Formula & Case & Method & Remark & Lowest removal energy found among the sites, with any ligands supplied by the surface [eV] \\
\hline
Si(100) slab with Br surface coverage of 8.5 atoms per square nanometre, built from the bare p(2×2) surface with buckled dimers & removal of one surface atom as SiBr2(g), lateral cell area of 1.18 nm² & RPBE//r2SCAN+rVV10 & not checked against measurements; a rebuilt layer, which a real surface needn't reach; an upper bound & -0.13 \\